Simulation summary

[PBEsol] clinocervantite (antimony tetroxide): calculated band gap = 2.26 eV [lab value: SbO2 (phase not stated): optical gap = 2.95 eV (UV spectroscopy)]
[PBEsol] orthorhombic In₃Zn₃Pt₂PdZr₃ (Imm2): volume = 17.5 Å³ per atom
[EAM (force field)] orthorhombic MoW₄Ta₃ (Pmm2) (remark: without LO-TO splitting): highest zone-center phonon frequency = 293 cm⁻¹
[r2SCAN] BaSrZnB2O6 (Cm): formation energy = -2.73 eV per atom
[r²SCAN+rVV10] NiNbTe (P3m1): density of states within about 0.2 eV of the Fermi level = 0.762 states/eV per atom, mean Fermi velocity = 2.966 10⁵ m/s, shear modulus (Hill average) = 33.59 GPa, Young's modulus (Hill average) = 92.00 GPa, elastic constant C11 = 215.3 GPa, elastic constant C12 = 109.3 GPa
[EAM (force field)] Ta2Pd (I4/mcm) (remark: without LO-TO splitting): highest zone-center phonon frequency = 253 cm⁻¹
[PBEsol] MgCd3Te4 (I-42m): formation energy = -0.49 eV per atom
[r2SCAN] tetragonal InPt₂Mg (I4/mmm), +3% biaxial strain in the (001) plane: volume = 16.8 Å³ per atom
[optB88-vdW] rhombohedral MoCoF₆ (R3̄) (remark: not the ground state): density of states within about 0.2 eV of the Fermi level = 1.565 states/eV per atom, spin polarisation near the Fermi level = 16.40 %, largest spin moment on one atom = 2.323 μB
[PBEsol] orthorhombic TiSi₃C₄ (Pmm2): lowest optical phonon at the zone centre (negative if imaginary) = 188.9 cm⁻¹, mean electronic relative permittivity = 10.26, long-wavelength refractive index (mean over directions) = 3.204
[HSE06] CdSnTeO6 (P312) (remark: without LO-TO splitting): highest zone-center phonon frequency = 708 cm⁻¹
[r²SCAN+rVV10] orthorhombic ScGeSe₃ (Cmc2₁), +1% biaxial strain in the (010) plane: density of states within about 0.2 eV of the Fermi level = 0.239 states/eV per atom, energy relative to the unstrained cell = 1.706 meV/atom, mean in-plane stress, positive in tension = 1.156 GPa